crystal & system & method & remark & adsorption energy for molecular (undissociated) adsorption, negative if favorable [eV] \\
\hline
amorphous SiO$_{2}$ with 4.1 OH/nm² & MoO2Cl2 adsorbed on a full inhibitor layer of butyltrihydroxysilane (bound by Si(nBu)(OH)3 + H* → SiC4H11O2* + H2O; 2.8 per nm²), less one molecule per cell,, supercell area of 1.45 nm² & optB88-vdW//r²SCAN+rVV10 & not checked against measurements; one patch of a glass that a learned potential made; the slab has a lower form & -1.04 \\
W(110) (clean surface) & bis(ethylbenzene)molybdenum adsorbed on a full inhibitor layer of pyridine (bound by pyridine → C5H4N* + ½ H2; 4.7 per nm²), less one molecule per cell,, supercell area of 1.48 nm² & r²SCAN+rVV10 & not checked against measurements; a structure isn't fully relaxed & -1.38 \\